Computed values

According to MACE-MPA-0 (machine-learned potential), Ni3Ag3Sn2 (No. 99) ([110]–[001] shear strain: +4.5%) has a total energy per atom referenced to zero strain of 3.007 meV/atom and a stress in shear of 1.299 GPa.
When CaMnO3 (perovskite, Pnma) at ambient pressure is measured, the ordered moment is 2.7 μB (for Mn, 97% of Mn as Mn4+). At the GGA-PBEsol level, CaMnO3 (Pm-3m) (at 7.5 GPa) shows a maximum local spin moment of 2.127 μB.
At the GGA-PBE level, Ga2AsBi (No. 156) (+1% [1-100] uniaxial strain) shows a lattice constant a of 4.329 angstrom, a lattice parameter c of 7.102 angstrom, a ρ of 6.144 g/cm3, an average nearest-neighbor distance of 2.583 angstrom, a shortest Ga–neighbor distance in the first coordination shell of 2.517 angstrom and a maximum first-shell bond length around gallium of 2.785 angstrom.
According to GGA-PBEsol, ScGaAl2N4 (P-42m) (+1.6% biaxial strain in the (001) plane) has a strain perpendicular to the (001) plane of -2.081 %.